Simulation summary

With r2SCAN+rVV10, we obtain for K<sub>3</sub>At<sub>2</sub>Cl [#164] a m<sub>h</sub>* (ab plane) of 1.4 m_0.
With r2SCAN+rVV10, we obtain for C<sub>3</sub>H<sub>5</sub>LiO<sub>4</sub> [#14] an effective hole mass 25° away from the [101] direction of 1.7 m_0 and a m<sub>h</sub>* (∥ b) of 13 m_0.
Calculations on SrRuF6 [P-1] with r2SCAN yield an effective mass of holes at 18° to the b-axis of 27 m_0 and an effective hole mass along a direction tilted 21° from the normal to the a–b plane of 41 m_0.
Calculations on PbCs<sub>2</sub>Cl<sub>4</sub> [#139] with r2SCAN+rVV10 yield a m<sub>h</sub>* (ab plane) of 0.24 m_0.
With r2SCAN+rVV10, we obtain for KAgMgCl4 [P21/m] a m<sub>h</sub>* (∥ b) of 3.1 m_0 and a hole effective mass m<sub>h</sub>* at 5° from [001] of 30 m_0.
With r2SCAN+rVV10, we obtain for C<sub>7</sub>H<sub>17</sub>NO<sub>2</sub>Si [#4] a m<sub>h</sub>* (∥ b) of 9.4 m_0 and a m*<sub>h</sub>,a of 20 m_0.
With r2SCAN+rVV10, we obtain for RbBCl4 [P-421c] a m<sub>h</sub>* (ab plane) of 5.1 m_0 and a c-axis hole effective mass of 6.6 m_0.
Calculations on LiYCdCl6 [P-31c] with r2SCAN+rVV10 yield a m<sub>h</sub>* (ab plane) of 9.7 m_0 and a c-axis hole effective mass of 1.5 m_0.
Calculations on ClO<sub>2</sub>F [#9] with r2SCAN+rVV10 yield an effective hole mass along a direction tilted 22° from the normal to the a–b plane of 2.3 m_0, an effective hole mass 4° away from the [10−1] direction of 6.8 m_0 and a m<sub>h</sub>* (∥ b) of 9.4 m_0.
With r2SCAN+rVV10, we obtain for InK<sub>4</sub>I<sub>5</sub> [#139] a m<sub>h</sub>* (ab plane) of 0.28 m_0.
Calculations on MgK<sub>2</sub>Si<sub>4</sub>O<sub>10</sub> [#2] with r2SCAN yield an effective mass of holes at 5° to the b-axis of 7.2 m_0.
With r2SCAN+rVV10, we obtain for Tb<sub>2</sub>SmRb<sub>3</sub>S<sub>6</sub> [#12] a m<sub>h</sub>* (∥ b) of 0.63 m_0, a m*<sub>h</sub>,a of 0.63 m_0 and a hole effective mass m<sub>h</sub>* normal to the (001) plane of 4.1 m_0.